Computed values

1. Pnma LaScO3(100) on F-43m GaP(110): r2SCAN+rVV10 work of separation 1.30 J/m², shortest distance across 1.95 Å, interface dipole -1.43 eV
2. P2_13 PdGa (100) deposited on Pm-3m TbZn (100), fit 2: r2SCAN+rVV10 work of separation 3.06 J/m², shortest distance across 2.74 Å, contact potential 1.51 eV
3. Fm-3m nickel disilicide (111) deposited on Cmce Ta3I7 (001): r2SCAN+rVV10 (remark: this method failed a lab check: work of separation) work of separation 0.222 J/m²
4. I4_1/amd tin (110) deposited on P6_3/mmc chromium antimonide (10-10): r2SCAN+rVV10 work of separation 1.46 J/m², shortest distance across 2.76 Å, contact potential -0.444 eV
5. Pnma dicobalt silicide (100) deposited on C2/c bismuth vanadate (010): r2SCAN+rVV10 (remark: this method failed a lab check: work of separation) work of separation 1.84 J/m²
6. I-4 zinc indium selenide (100) deposited on P-4m2 InGaAs2 (001) [zincblende (100)]: r2SCAN+rVV10 work of separation 0.496 J/m², shortest distance across 2.65 Å, interface dipole 1.21 eV
7. Pm-3n V3Sn(111) on I4/mmm Pt2Si(101): r2SCAN+rVV10 work of separation 4.19 J/m², shortest distance across 2.53 Å, contact potential -1.01 eV
8. Fm-3m gold (100) deposited on I-42m Cu2ZnSiTe4 (001): r2SCAN+rVV10 (remark: this method failed a lab check: work of separation) work of separation 1.21 J/m²